formula	case	functional	remark	quadrupole coupling C_Q of ¹⁷O [MHz]	field-gradient asymmetry η
amorphous-phase InGaZnO4	O atom (bonded to 3 In and 2 Ga; 3.87 Å from the defect) at interstitial H (charge +1; as a hydroxyl; nearest metals In at 2.5 Å, Ga at 2.6 Å, Ga at 2.7 Å, Zn at 2.7 Å and In at 3.0 Å)	r2SCAN	such values missed their lab check; a learned potential made the glass; the sign means little, as η is near 1	-2.26	0.96
non-crystalline In–Ga–Zn oxide with [In]:[Ga]:[Zn] = 1:3:6	O atom (bonded to 1 Ga and 3 Zn; 2.64 Å from the defect) at an O vacancy holding one H (charge +1; as H on metal; the missing O was bonded to 2 Ga and 2 Zn; nearest metals Ga at 1.9 Å, Zn at 2.1 Å, Zn at 2.5 Å, Ga at 3.0 Å and Zn at 3.1 Å)	r2SCAN	such values missed their lab check; a learned potential made the glass; the sign means little, as η is near 1	-3.01	0.94